HSE06 hybrid DFT predicts that Y2Si3Ge3 (C2/m) (superlattice with a 2 + 2 repeat) has a V/N of 19.7 Å^3/atom.
r2SCAN meta-GGA gives Al4N2PAs (Amm2) a V/N of 15.2 Å^3/atom.
HSE06 hybrid DFT predicts that TiNiGe (Pnma) has a V/N of 13.6 Å^3/atom.
r2SCAN meta-GGA predicts that Pt2Cu3Au3 (P2/c) (2 + 2 superlattice) has a V/N of 14.9 Å^3/atom.
HSE06+D3 gives AlSbGa2Se4Te2 (R3m) (2 + 2 superlattice) a V/N of 26.7 Å^3/atom.
HSE06 hybrid DFT gives NbCoSi (F-43m) a V/N of 14.3 Å^3/atom.
HSE06 hybrid DFT gives Mg4Ru2CuAg (P4/mmm) (1 + 1 superlattice) a V/N of 15.5 Å^3/atom.
GGA-PBEsol predicts that BaSrPb2Br2 (R3m) (superlattice with a 1 + 1 repeat) has a V/N of 34.9 Å^3/atom.